DFT results

crystal	symmetry	method	result
W4Si11N20	P-3m1, #164	r2SCAN meta-GGA	mass density 6.10 g/cm3; energy relative to competing phases 28 meV/atom; E_coh 6.22 eV per atom
cadmium indium zirconium sulfide CdIn2Zr2S8	C2221, #20	r²SCAN+rVV10	mass density 4.24 g/cm3; E_coh 4.54 eV per atom
NaRu4Ga2Al3	P4/mmm	r²SCAN+rVV10	mass density 7.36 g/cm3; E_coh 4.99 eV per atom; density of states at the Fermi level 0.641 per eV per atom
Ti2B2O7	C2/c	r2SCAN meta-GGA	mass density 3.95 g/cm3; energy relative to competing phases 83 meV/atom; E_coh 6.67 eV per atom